DFT results

Crystal & Symmetry & Method & Elastic constant C$_{44}$ [GPa] & Isotropic Poisson ratio (VRH) & Isotropic aggregate V$_{P}$ [km/s] & Transverse acoustic velocity v$_{T}$ in polycrystalline form [km/s] & θ$_{D}$ from elastic constants [K] \\
\hline
Co$_{5}$Cu & P-6m2 & MEAM (force field) & 67.44 & 0.320 & 5.834 & 3.005 & 447.5 \\